Computed values

1. c-BN, Cr-on-B substitution, charge -2, spin 5/2, about Td symmetry, nucleus: B with 4 N at 1.55 to 1.57 Å, 4.41 Å from the atom with the most spin, mean of 12 alike: HSE06 (remark: in a test radical the isotropic part was over 25% off the all-electron value) isotropic ¹¹B hyperfine coupling a 0.20 MHz, axial ¹¹B hyperfine coupling b (A∥ = a + 2b) 0.25 MHz